Computed values

When tetragonal HfPdCuGe2 (I-4m2) is calculated with DFT-r2SCAN, the formation energy per atom is -0.37 eV/atom.